First-principles data

Q: What does r2SCAN meta-GGA give for Y2Ir5P2 (space group P4/mmm)?
A: The calculated bandgap is 0.00 eV.